DFT results

At the rev-vdW-DF2 level, the reaction Al(CH3)2ClF* → Al(CH3)2F* + Cl* on Al-terminated RuAl(100) (remark: this method puts whole depositions too far uphill) shows a reaction energy with each species adsorbed separately of -0.04 eV.
At the rev-vdW-DF2//r²SCAN+rVV10 level, the reaction WCl4* → WCl3* + Cl* (further dissociation; following WCl5 → WCl4* + Cl*; the grafted W is bonded to four W of the surface) on clean W(110) (1.13 nm² cell) (remark: not checked against measurements; other bonds change too) shows a reaction energy ΔE of -1.48 eV.
According to optB88-vdW//r²SCAN+rVV10, the reaction O-H* + HfCpCl3 → O-Hf(C5H5)Cl2* + HCl (HfCpCl3 = trichloro(cyclopentadienyl)hafnium) on amorphous SiO2 with 4.1 OH per nm² (1.45 nm² cell) (remark: not checked against measurements; one patch of a glass that a learned potential made; the slab has a lower form) has a final-state energy with products adsorbed, relative to reactants at infinite separation of -0.97 eV, a ΔE<sub>rxn</sub> (separated reactants → separated products) of -0.58 eV and a desorption energy E<sub>des</sub> of the gas-phase product of 0.39 eV.
At the r²SCAN+rVV10//rev-vdW-DF2 level, the cleavage of adsorbed NHN into adsorbed NH and one N adatom on the N-terminated (10-11) face of epsilon-TaN (remark: not checked against measurements) shows a reaction energy with each species adsorbed separately of -1.65 eV.
According to r²SCAN+rVV10//rev-vdW-DF2, the reaction Al(C<sub>2</sub>H<sub>5</sub>)<sub>3</sub>Cl* + TaCl<sub>4</sub>* → Al(C<sub>2</sub>H<sub>5</sub>)<sub>2</sub>Cl* + Ta(C<sub>2</sub>H<sub>5</sub>)Cl<sub>4</sub>* on the Al-terminated Al<sub>3</sub>Ta(110) surface (remark: this method puts whole depositions too far uphill; the program warned about an electronic state) has a reaction energy with each species adsorbed separately of 0.05 eV.
According to rev-vdW-DF2, the reaction RuCp2* → Ru(cyclo[CCHCHCHCH])(Cp)* + H* on Ru(0001) (remark: this method puts whole depositions too far uphill) has a reaction energy with each species adsorbed separately of -2.46 eV.
At the r²SCAN+rVV10//rev-vdW-DF2 level, CH<sub>3</sub>NH<sub>2</sub>(ads) → CH<sub>3</sub>(ads) + NH<sub>2</sub>(ads) on mixed-terminated (Co/Si) CoSi(100) (remark: not checked against measurements; the energy of spin polarization is rev-vdW-DF2's; the slab's lower magnetic state isn't used) shows a reaction energy with each species adsorbed separately of -0.52 eV.
According to ωB97M-V//r²SCAN+rVV10, the reaction N-H* + HfBr4 → N-HfBr3* + HBr (first ligand exchange) on NH<sub>2</sub>/NH-terminated β-Si<sub>3</sub>N<sub>4</sub>(0001) (6.0 NH<sub>2</sub> nm⁻², 6.0 NH nm⁻²) (1.50 nm² cell) (remark: not checked against measurements) has a ΔE<sub>rxn</sub> from the separated reactants to the separated products of -0.31 eV, a reaction energy at the most stable site found, from separated reactants to separated products of -1.03 eV, a reaction energy from separated reactants to adsorbed products, before desorption of -0.86 eV and a desorption energy E<sub>des</sub> (gaseous product) of 0.55 eV.
According to RPBE//rev-vdW-DF2, the reaction Ti(N(CH3)2)3(Cp)* → Ti(CH3NCH2)(N(CH3)2)2(Cp)* + H* on Al-terminated Al3Ti(110) (remark: this method puts whole depositions too far uphill) has a reaction energy with each species adsorbed separately of 1.06 eV.
According to RPBE//r²SCAN+rVV10, the reaction RuCp2 → C10H9Ru* + H* (by C-H scission; RuCp2 = bis(cyclopentadienyl)ruthenium) on bare Cu(111) (0.88 nm² cell) (remark: not checked against measurements) has a reaction energy to the adsorbed products relative to the separated reactants (annealed surface) of 1.32 eV.
According to HSE06-D3(BJ)//r²SCAN+rVV10, the reaction O-H* + HfI4 → O-HfI3* + HI at a full inhibitor layer of ethanol (bound by EtOH + OH* → C2H5O* + H2O; 5.9 per nm²) on amorphous HfO2 with 6.7 OH per nm² (1.19 nm² cell) (remark: not checked against measurements; one patch of a glass that a learned potential made) has a final-state energy with products adsorbed, relative to reactants at infinite separation of -0.48 eV.
At the r²SCAN+rVV10//rev-vdW-DF2 level, AlCl2I* → AlCl2* + I* on the Al-terminated θ-CuAl2(001) surface (remark: this method puts whole depositions too far uphill) shows a reaction energy with each species adsorbed separately of -0.12 eV.
According to r²SCAN+rVV10, the reaction Ru(EtCp)2 → Ru(EtCp)* + EtCp* (Ru(EtCp)2 = bis(ethylcyclopentadienyl)ruthenium) on clean Co(0001) surface (0.84 nm² cell) (remark: not checked against measurements) has a reaction energy to the adsorbed products relative to the separated reactants (annealed surface) of -2.11 eV.
According to r²SCAN+rVV10//rev-vdW-DF2, N2H4* → 2 NH2* on Ir(211) (remark: not checked against measurements) has a reaction energy with each species adsorbed separately of -2.56 eV.
According to optB88-vdW//rev-vdW-DF2, the Langmuir–Hinshelwood step cyclo[C(CHCH)CCHCHCH](a) + O(a) → cyclo[C(CCH)CCHCHCH](a) + OH(a) over Rh(211) (remark: not checked against measurements) has a reaction energy with each species adsorbed separately of -0.27 eV.
At the rev-vdW-DF2 level, cleavage of hydrogen from surface-bound SiH<sub>2</sub>CH<sub>2</sub>CHCH<sub>2</sub>, with SiHCH<sub>2</sub>CHCH<sub>2</sub> and H both staying adsorbed, on NiSi<sub>2</sub>(111) terminated by silicon (remark: not checked against measurements) shows a reaction energy with each species adsorbed separately of -0.21 eV.